Calculated properties

WC gives orthorhombic VCdCu2S2Se2 (Fmm2, no. 42) (on the lattice of Cu2CdSnS2Se2) a N(E) within ~0.2 eV of EF of 0.406 states/eV per atom, a spin polarisation near the Fermi level of 99.66 % and a largest single-site spin moment (m_max) of 1.298 Bohr magnetons.
DD-RSH-CAM predicts that orthorhombic AgLaBaS3 (Cmcm, no. 63) has a computed Eg^dir of 3.459 eV.
Measurements on WTe2 (1T') find a band gap of 0.06 eV (monolayer, film, epitaxial, approximate, spin-orbit gap, STS and ARPES). DFT-LDA predicts that hexagonal WTe2 (P-6m2, no. 187) has a computed band-gap energy of 0.94 eV.
r²SCAN predicts that orthorhombic Au4PtBa (Cmmm, no. 65) (at 1 GPa) has a N(E) within ~0.2 eV of EF of 0.279 states/eV per atom.
DFT-LDA gives cubic CdMgRb2F6 (Fm-3m, no. 225) a formation energy from the elements of -3.06 eV per atom.
r²SCAN+D3(BJ) predicts that monoclinic MgCaSi2Ge (Pm, no. 6) has a V/N of 22.7 Å³ per atom.
r²SCAN+rVV10 predicts that NiAgC4N4 (Cmcm) has a V/N of 15.8 Å³ per atom.
DFT-LDA gives monoclinic Sc3Na2RbTe6 (Cm, no. 8) a harmonic average of the effective mass of holes over crystal directions of 0.262 m_e.
r²SCAN predicts that monoclinic AgSbO2 (C2/c, no. 15) (on the lattice of NaSbO2) (remark: without LO-TO splitting) has a highest optical phonon frequency at Γ of 598 cm⁻¹.
SevenNet-l3i5 (machine-learned potential) predicts that orthorhombic TiCdAg2S2Se2 (Fmm2, no. 42) has a formation energy from the elements of -0.61 eV per atom.
DFT-LDA predicts that HfZrPtS6 (P3m1) has a harmonic average of the effective mass of holes over crystal directions of 0.958 m_e, a G_VRH of 38.54 GPa, a Young's modulus E in the Hill approximation of 93.76 GPa, a C11 of 170.2 GPa and a C12 of 41.05 GPa.
vdW-DF3-opt1 gives Li2ClI (I-42d) (-3% biaxial strain in the (001) plane) an elastic strain energy of 2.995 meV per atom and an average in-plane stress (tensile positive) of -0.634 GPa.